Computed values

Compound & Space group & System & Method & Remark & Result \\
\hline
La₂PtN₂ & I4/mmm & (110) slab, 10.5 Å film & r2SCAN+rVV10+SOC & - & electron affinity 2.7 eV \\
dihafnium sulfide & P3̄m1 & - & HSE06 & doubtful: it includes the strain energy of another functional's geometry & formation energy -1.1 eV per atom \\
Hf₃B₂Bi & P6₃/mmc & neutral point defect Hfᵢ, 36-atom cell, from the pure elements & PET-OMAD-S (machine-learned potential) & - & formation energy 4.6 eV \\
In₅PAs₄ & I4/mmm & (100) slab, 4.0 Å film & r2SCAN+SOC & - & density of states within about 0.2 eV of the Fermi level 0.277 states/eV per atom \\